| Formula | Space group | Case | Functional | E_vac − E_F [eV] |
|---|---|---|---|---|
| GaO2V(11-20) | R-3m, rhombohedral | 6.9 Å film | DFT-r2SCAN | 3.94 |
| Al3NiY(001) | Pnma, orthorhombic | 5.3 Å film | HSEsol | 3.21 |
| AgAlHfPd(110) | F-43m, cubic | 9.1 Å film | DFT-PBEsol | 4.21 |
| In3Se4 | - | lead atom occupying an indium lattice site (Pb_In) (6-fold site) in a sheet, 1 in 12 | DFT-PBEsol | 5.10 |
| SnCoGe | F-43m | (110) surface, 10.4 Å film | HSEsol | 4.69 |
| Nb5Mo4Al | P4/mmm | (110) surface, 9.1 Å film | DFT-r2SCAN | 4.60 |
| BaAg3In | - | (100) film, about 8 Å thick, with Zn for the outermost Ag | DFT-PBEsol | 3.43 |
| ErZn | - | (110) film, about 7 Å thick, with Y for the outermost Er | DFT-r2SCAN | 3.72 |